ZnBe2Se3 (Cc) was studied in r2SCAN meta-GGA, where its bulk modulus equals 74 GPa.

Within r2SCAN+U+rVV10, NiN2O6 (#148) is found to have a bulk modulus of 27 GPa.

Be3BaO4 (#182) was studied in r2SCAN meta-GGA, where its bulk modulus equals 144 GPa.

AlIn2Ni12Te2 (#107) was studied in r2SCAN meta-GGA, where its bulk modulus equals 143 GPa.

Within r2SCAN meta-GGA, ZnV2O4(OH)2 (Pnma) is found to have a bulk modulus of 102 GPa.

W3Pd (P4/nmm) was studied in r2SCAN meta-GGA, where its bulk modulus equals 291 GPa.

CsGa(SeO4)2 (P-3) was studied in r2SCAN+rVV10, where its bulk modulus equals 32 GPa.

Hf5N6 (P-3m1) was studied in r2SCAN meta-GGA, where its bulk modulus equals 240 GPa.

Within r2SCAN meta-GGA, PdCu5AlAs2 (R3m) is found to have a bulk modulus of 48 GPa.

Within r2SCAN meta-GGA, FeUAs (#62) is found to have a bulk modulus of 101 GPa.

AlZnRaSbTe2 (#17) was studied in r2SCAN+D4, where its bulk modulus equals 42 GPa.

Within r2SCAN meta-GGA, Co4NbSb2Te2 (#84) is found to have a bulk modulus of 69 GPa.

potarite (HgPd) was studied in r2SCAN meta-GGA, where its bulk modulus equals 130 GPa.

Within r2SCAN+rVV10, Al11Cs3O18 (#11) is found to have a bulk modulus of 92 GPa.

RbNa2CaPd6B2 (P6/mmm) was studied in r2SCAN meta-GGA, where its bulk modulus equals 65 GPa.

WO3 (#168) was studied in r2SCAN meta-GGA, where its bulk modulus equals 132 GPa. When WO3 (P21/c) is measured, the bulk modulus is 27 GPa.

Within r2SCAN meta-GGA, Cd2TiSn2O8 (C2/m) is found to have a bulk modulus of 110 GPa.

MgSnN2 (P3m1) was studied in r2SCAN+rVV10, where its bulk modulus equals 164 GPa.

SbTe (#6) was studied in r2SCAN+rVV10, where its bulk modulus equals 36 GPa.

OsGa2 (I4/mmm) was studied in r2SCAN meta-GGA, where its bulk modulus equals 205 GPa.

Within r2SCAN meta-GGA, Hf3Zr6N (Cmc21) is found to have a bulk modulus of 111 GPa.

Within r2SCAN meta-GGA, IrGa2Cu3O6 (#193) is found to have a bulk modulus of 176 GPa.

Within r2SCAN meta-GGA, Zr7ScMg8N16 (#111) is found to have a bulk modulus of 195 GPa.

Within r2SCAN meta-GGA, SnPt3 (#194) is found to have a bulk modulus of 221 GPa.

Within r2SCAN meta-GGA, GaAc2LaN3 (#36) is found to have a bulk modulus of 99 GPa.

Ba12CoMo11O48 (C2) was studied in r2SCAN+U, where its bulk modulus equals 64 GPa.

Within r2SCAN meta-GGA, RbBO2 (#167) is found to have a bulk modulus of 33 GPa.

Al3Cu2Ni2Si (#224) was studied in r2SCAN meta-GGA, where its bulk modulus equals 164 GPa.

Within r2SCAN meta-GGA, ZnTe (#216) is found to have a bulk modulus of 50 GPa. When it is measured, the bulk modulus is 51 GPa (cubic ZnS type, mean cation polyhedral modulus, equals crystal's by symmetry).

Zn4K8Ge4O15 (#4) was studied in r2SCAN meta-GGA, where its bulk modulus equals 64 GPa.

Within DFT (PBEsol), Hf2RbN3 (#164) is found to have a bulk modulus of 141 GPa.

Within r2SCAN+rVV10, VCs3Se4 (#62) is found to have a bulk modulus of 17 GPa.